Simulation summary

Cs<sub>3</sub>(HPO<sub>4</sub>)(H<sub>2</sub>PO<sub>4</sub>) (space group No. 8) was studied in HSE06, where its computed E<sub>gap</sub> equals 6.55 eV.